DFT results

With SevenNet-0+D3(BJ) (machine-learned potential), we obtain for In2Ga6Te3Se5 [P3m1] (+3.6% shear strain between [1-100] and [0001]) an energy relative to the unstrained cell of 0.635 meV/atom and a shear stress of 0.192 GPa.
Calculations on Al2GaN3 [P3m1, trigonal] (biaxial ε_∥ = +1%, (0001) plane) with CHGNet 0.3.0 (machine-learned potential) yield an energy relative to the unstrained cell of 2.536 meV/atom and a mean in-plane stress, positive in tension of 3.453 GPa.
Calculations on L12 Al3Sc [Pm-3m, cubic] ((001)-plane biaxial strain: +1.5%, cell clamped out of plane) with PET-OMat-S (machine-learned potential) yield an energy relative to the unstrained cell of 4.725 meV/atom and a mean in-plane stress, positive in tension of 2.841 GPa.
Calculations on AlGa2In2Sb5 [R3m, rhombohedral] ((0001)-plane biaxial strain: +1.5%, cell clamped out of plane) with DFT-PBE yield an energy relative to the unstrained cell of 4.450 meV/atom and a mean in-plane stress, positive in tension of 1.410 GPa.
Calculations on Sn2Ge3S2Te3 [Cm] (-2.4% uniaxial strain along [010]) with DFT-r2SCAN yield an energy relative to the unstrained cell of 2.794 meV/atom and a uniaxial stress, positive in tension of -1.319 GPa.
With DFT-r2SCAN, we obtain for an ultrathin sheet of W2HfS3Se3 (strained +1.5% along both in-plane axes) an energy relative to the unstrained cell of 6.622 meV/atom and a mean in-plane stress, positive in tension of 2.112 N/m.
With GFN1-xTB (tight binding), we obtain for ordered Sn0.25Ge0.75 [P3m1, trigonal] (+4.5% [1-100]/[0001] shear strain) an energy relative to the unstrained cell of 3.690 meV/atom and a shear stress of 0.992 GPa.
Calculations on CdPbSeTe [R3m, rhombohedral] (uniaxial strain ∥ [11-20]: +1.5%) with DFT-r2SCAN yield an energy relative to the unstrained cell of 0.938 meV/atom and a uniaxial stress, positive in tension of 0.751 GPa.
With SCAN, we obtain for TiZrBa2O6 [Fm-3m, cubic] (biaxial ε_∥ = +1.5%, (001) plane) an energy relative to the unstrained cell of 6.272 meV/atom and a mean in-plane stress, positive in tension of 4.918 GPa.
Calculations on Hg2AgAu [Pmm2, orthorhombic] (biaxial ε_∥ = -2.25%, (001) plane) with PET-OMAD-S (machine-learned potential) yield an energy relative to the unstrained cell of 3.861 meV/atom and a mean in-plane stress, positive in tension of -1.487 GPa.
Calculations on Ti3NbN4 [P4/mmm] (-1.2% uniaxial strain along [110]) with DFT-PBE (remark: doubtful) yield an energy relative to the unstrained cell of 2.642 meV/atom.
Calculations on BN [Fmm2, orthorhombic] (biaxial ε_∥ = -2.4%, (010) plane) with r2SCAN+rVV10 yield an energy relative to the unstrained cell of 38.67 meV/atom and a mean in-plane stress, positive in tension of -30.43 GPa.
Calculations on Sn3CdS4 [R-3m, rhombohedral] (uniaxial strain ∥ [0001]: -1.5%) with PET-MAD-S 1.6 (machine-learned potential) yield an energy relative to the unstrained cell of 0.785 meV/atom and a uniaxial stress, positive in tension of -0.741 GPa.
Calculations on Cu6SnMoS8 [Pm] (+0.5% biaxial strain in the (001) plane) with DFT-PBEsol yield an energy relative to the unstrained cell of 0.287 meV/atom and a mean in-plane stress, positive in tension of 0.602 GPa.
With DFT-r2SCAN, we obtain for Ta2HfV2C5 [Immm, orthorhombic] ((010)-plane biaxial strain: +1.6%, cell clamped out of plane) (remark: doubtful) an energy relative to the unstrained cell of 12.19 meV/atom.
Calculations on O'3-NiNaO2 [C2/m, monoclinic] (biaxial ε_∥ = -2.4%, (001) plane) with SevenNet-l3i5 (machine-learned potential) yield an energy relative to the unstrained cell of 7.564 meV/atom and a mean in-plane stress, positive in tension of -5.080 GPa.
With PET-OMat-S (machine-learned potential), we obtain for ordered NbAs0.25P0.75 [C2, monoclinic] (uniaxial strain ∥ [010]: +2.4%) an energy relative to the unstrained cell of 5.095 meV/atom and a uniaxial stress, positive in tension of 4.150 GPa.
With MACE-MPA-0+D3(BJ) (machine-learned potential), we obtain for TiSrGeO5 [P2_1/c, monoclinic] (biaxial ε_∥ = -1.2%, (001) plane) an energy relative to the unstrained cell of 2.619 meV/atom and a mean in-plane stress, positive in tension of -2.774 GPa.
Calculations on ordered WS1.25Te0.75 [P3m1, trigonal] (uniaxially strained by +2% along [1-100], zero transverse strain) with PBE+D3(BJ) yield an energy relative to the unstrained cell of 4.230 meV/atom and a uniaxial stress, positive in tension of 3.730 GPa.
With SevenNet-0 (machine-learned potential), we obtain for VP2O7 [P2_1, monoclinic] (biaxial ε_∥ = +1.2%, (100) plane) an energy relative to the unstrained cell of 0.908 meV/atom and a mean in-plane stress, positive in tension of 0.910 GPa.
Calculations on BiAlPd6 [P4/mmm, tetragonal] (uniaxial strain ∥ [001]: -0.5%) with DFT-PBEsol yield an energy relative to the unstrained cell of 0.134 meV/atom and a uniaxial stress, positive in tension of -0.586 GPa.
With SevenNet-0 (machine-learned potential), we obtain for WAlN2 [P3m1] (-1.5% biaxial strain in the (0001) plane) an energy relative to the unstrained cell of 4.627 meV/atom and a mean in-plane stress, positive in tension of -4.415 GPa.
Calculations on ZrLa4Si2O12 [R-3, rhombohedral] (biaxial ε_∥ = -2.4%, (0001) plane) with DFT-PBEsol yield an energy relative to the unstrained cell of 15.46 meV/atom and a mean in-plane stress, positive in tension of -8.792 GPa.
Calculations on MgCaAsI [Pmm2, orthorhombic] (biaxial ε_∥ = +1%, (001) plane) with MACE-MPA-0 (machine-learned potential) yield an energy relative to the unstrained cell of 0.717 meV/atom and a mean in-plane stress, positive in tension of 0.307 GPa.
With PET-OMat-S (machine-learned potential), we obtain for Fe3C [Pnma] (-0.8% biaxial strain in the (001) plane) an energy relative to the unstrained cell of 1.334 meV/atom and a mean in-plane stress, positive in tension of -2.831 GPa.
With DFT-PBE, we obtain for Al3CuPd3Pt [P4mm, tetragonal] (biaxial ε_∥ = -2.4%, (100) plane) (remark: doubtful) an energy relative to the unstrained cell of 1.056 meV/atom.
Calculations on In6P4SbAs [C2, monoclinic] (+3.6% [100]/[010] shear strain) with DFT-PBE yield an energy relative to the unstrained cell of 3.884 meV/atom and a shear stress of 1.256 GPa.
With DFT-PBEsol, we obtain for wurtzite CdTe [P6_3mc, hexagonal] (biaxial ε_∥ = +1.6%, (0001) plane) an energy relative to the unstrained cell of 3.688 meV/atom and a mean in-plane stress, positive in tension of 1.151 GPa.
Calculations on ordered Mg0.5Zn0.5O [R-3m, rhombohedral] ((0001)-plane biaxial strain: -4.5%, cell clamped out of plane) with DFT-r2SCAN yield an energy relative to the unstrained cell of 60.09 meV/atom and a mean in-plane stress, positive in tension of -24.64 GPa.
Calculations on NiAuSn8 [C222] (-0.75% uniaxial strain along [010]) with DFT-PBEsol (remark: doubtful) yield an energy relative to the unstrained cell of 0.371 meV/atom.
With DFT-PBE, we obtain for In3AlSb4 [Pm] (+1% uniaxial strain along [100]) an energy relative to the unstrained cell of 0.589 meV/atom and a uniaxial stress, positive in tension of 0.560 GPa.
Calculations on GaInO3 [Cm, monoclinic] (uniaxial strain ∥ [001]: +3%) with DFT-PBEsol yield an energy relative to the unstrained cell of 4.225 meV/atom and a uniaxial stress, positive in tension of 3.901 GPa.